DFT results

| Formula | Symmetry | System | Theory | Metastable transition level above valence band (-1/-2) [eV] |
|---|---|---|---|---|
| monoclinic hafnia | P2_1/c, #14 | C_O-Sn_Hf | PBE0 | 3.39 |